Computed values

θ-Al2O3 (C2/m), N on O's site next to a vacancy of Al, charge 0, spin 1, on the Al site with 4 O at a mean 1.77 Å and the O site with 3 Al at a mean 1.83 Å, about Cs symmetry, nucleus: O with 4 Al at 1.84 to 1.99 Å, 2.55 Å from the atom with the most spin, mean of 2 alike | r2SCAN on HSE06 geometries | quadrupole coupling eQVzz/h of ¹⁷O -0.94 MHz | net spin on the atom (in its Voronoi cell) 0.021 electrons
alpha-GaN, Ga vacancy paired with Sn substituting for Ga, charge +1, spin 3/2, about Cs symmetry, nucleus: Ga with 4 N at 1.93 to 1.94 Å, 1.94 Å from the atom with the most spin, mean of 2 alike | DFT-HSE06 (remark: the ground state is unsure; the isotropic part lacks core polarization) | principal ⁶⁹Ga hyperfine value (smallest in size) -30.6 MHz | principal ⁶⁹Ga hyperfine value (middle in size) -33.9 MHz | principal ⁶⁹Ga hyperfine value (largest in size) -34.7 MHz
amorphous oxide of Ga and Zn in the atomic ratio 5:1, Zn atom (bonded to 4 O; 2.93 Å from the defect) at an O vacancy holding two H (charge 0; as two H on metals; the missing O was bonded to 3 Ga; nearest metals Ga at 1.8 Å, Ga at 2.1 Å, Ga at 2.2 Å, Ga at 3.1 Å and Zn at 3.4 Å) | DFT-r2SCAN (remark: not checked against measurements; a learned potential made the glass; with the core hole its sign may differ) | initial-state Zn 1s binding-energy shift (relative to its element's mean in the defect-free film) -0.21 eV | initial-state Zn 1s binding-energy shift (relative to the same atom without the defect) -0.08 eV
Al(CH$_{3}$)$_{2}$Cl adsorbed on the Al-terminated NiAl(100) surface | detailed balance with unit sticking on rev-vdW-DF2 (remark: this method missed its lab check on binding energies) | log10 of the desorption rate constant in s⁻¹ (200 °C) -2.6 | log10 of the desorption rate constant in s⁻¹ (300 °C) 0.9 | log10 of the desorption rate constant in s⁻¹ (400 °C) 3.4
MgCp2 adsorbed on bare monoclinic HfO2(-111), coverage 0.76 per nm², intact | ωB97M-V//r2SCAN+rVV10 (remark: not checked against measurements; partly dissociated, with a bond stretched by over 18%) | adsorption energy (negative if bound) -2.67 eV
interstitial O in amorphous In-Ga-O with an In/Ga atomic ratio of 1/2, at a site where it rests at charge 0 as a peroxide ion, with O bonded to Ga at 1.91 Å, Ga at 1.94 Å, and O bonded to Ga at 1.99 Å, Ga at 2.03 Å, Fermi level at the conduction band minimum, against ½O2 | DD-PBE0 (remark: a learned potential made the glass; not checked against measurements, and a related check on crystals missed; a single hole may be bound too weakly; one site in one model; includes a lasting rearrangement of the glass) | formation energy (charge -1) -0.06 eV
diamond cubic Si (Fd$\bar{3}$m), substitutional W atom, charge -1, spin 1/2, about D2d symmetry, nucleus: W with 4 Si at 2.41 Å, part of the defect and with the most spin | DFT-HSE06 (remark: transition-metal guests' couplings missed their lab check; the orbital term is left out, and may be large; the isotropic part lacks core polarization; in a test radical the isotropic part was over 25% off the all-electron value) | axial ¹⁸³W hyperfine coupling b (A∥ = a + 2b) 15.2 MHz
amorphous SiO$_{2}$ (4.1 F nm⁻²), etch step (*O)SiF3 + H(g) → *O• + SiHF3(g) (H• breaking the last Si-O back bond, from the Si side; once the site has reacted with 2 HF), at a site where one Si atom starts bonded to F at 1.56, F at 1.57, F at 1.57, O at 1.60 Å, 1.45 nm² cell | r2SCAN+rVV10 (remark: this method missed its lab check on barriers; one patch of a glass that a learned potential made; one site of one small amorphous model; other bonds change too; semilocal DFT tends to lower or remove radicals' barriers; the surface is metastable, as it has a lower form) | activation barrier (from the adsorbed state) 1.94 eV | transition-state energy (relative to the separated reactants) 1.85 eV | reverse barrier (from an intermediate) 1.46 eV | overall barrier (largest rise from any state to a later one, desorption included) 2.31 eV